DFT results

HSE06 gives SnIn2AuP3 [P3m1, trigonal] a calculated min. direct gap of 0.84 eV.
PBEsol+DMFT at 600 K with a fixed double counting, paramagnetic gives Co2NaS2 [P-3m1, trigonal] (double counting: fixed, kelvin: 600) a charge gap of the paramagnetic DMFT solution of 0.0 eV, a mass enhancement m*/m from DFT+DMFT of 2.8, a DMFT Sommerfeld coefficient per mole of formula units of 28.9 mJ/(mol K²), a largest long-time local moment (z component, paramagnetic DMFT) of 1.1 μ_B and a largest equal-time local moment along one axis in DMFT of 1.77 μ_B.